Calculations on the (100) surface plane of ZrAu2 (space group I4/mmm) (thickness t = 5.3 Å) with BEEF-vdW (remark: doubtful) yield a density of states within about 0.2 eV of the Fermi level of 0.747 states/eV per atom. Calculations on Ta substituting for Mg in geikielite (MgTiO3) (space group R-3) (1 in 14) with BEEF-vdW (remark: doubtful: it includes the strain energy of another functional's geometry) yield a substitution energy of 2.86 eV.